[r2SCAN] LuNi₄Cd (F-43m, #216): phonon cutoff energy = 39 meV